DFT results

| formula | symmetry | system | theory | result |
|---|---|---|---|---|
| Zr2RuGe2 | P4/mbm | uniaxial strain ∥ [110]: +1% | MGGAC | N(E) within ~0.2 eV of E_F 0.316 states/eV per atom |
| InMn2Rh3 | P4/mmm | +1.6% uniaxial strain along [001] | LAK | N(E) within ~0.2 eV of E_F 0.624 states/eV per atom; spin polarisation in the vicinity of the Fermi level 39.36 %; largest atomic spin magnetic moment 4.000 μB; strain energy 1.913 meV per atom; applied uniaxial stress (σ > 0 for tension) 2.488 GPa |
| Co2TaSi2 | I4/mmm | (100)-plane biaxial strain: +2.4% | HSE | N(E) within ~0.2 eV of E_F 0.318 states/eV per atom |
| Zr2NbMo3 | R-3m | - | mBEEF | N(E) within ~0.2 eV of E_F 0.665 states/eV per atom |
| Ba2AgNiSb2 | P-6m2 | - | rev-vdW-DF2 | N(E) within ~0.2 eV of E_F 0.622 states/eV per atom; spin polarisation in the vicinity of the Fermi level -21.87 %; largest atomic spin magnetic moment 0.158 μB |
| CsCl-type LaIn | Pm-3m | - | HSEsol+SOC | N(E) within ~0.2 eV of E_F 0.313 states/eV per atom; avg. Fermi velocity v_F 5.132 10⁵ m/s; G_H 26.44 GPa; isotropic Young's modulus in the Voigt–Reuss–Hill (VRH) scheme 68.49 GPa; C11 70.23 GPa; C12 48.37 GPa |
| TaZnAl2 | P4/mmm | - | MS2 | N(E) within ~0.2 eV of E_F 0.445 states/eV per atom; avg. Fermi velocity v_F 5.958 10⁵ m/s; energy difference ΔE with respect to the I4/mmm phase 24.26 meV per atom |
| Hf4ZrRh | P4/mmm | -0.5% uniaxial strain along [001] | GGA-PBEsol | N(E) within ~0.2 eV of E_F 1.021 states/eV per atom; strain energy 0.168 meV per atom; applied uniaxial stress (σ > 0 for tension) -0.328 GPa |
| Ta3Sn | Pm-3n | - | r²SCAN | N(E) within ~0.2 eV of E_F 1.059 states/eV per atom |
| La2Pd4Al3Si | P-4m2 | +2.4% biaxial strain in the (100) plane | HSE | N(E) within ~0.2 eV of E_F 0.489 states/eV per atom; strain energy 9.639 meV per atom; average in-plane stress (tensile positive) 3.593 GPa |
| Mn2RuGaN | P4/mmm | - | rMS-RPBEl | N(E) within ~0.2 eV of E_F 0.808 states/eV per atom; spin polarisation in the vicinity of the Fermi level -26.32 %; largest atomic spin magnetic moment 2.953 μB |
| NbSnPtS6 | R3 | - | optB88-vdW | N(E) within ~0.2 eV of E_F 0.406 states/eV per atom |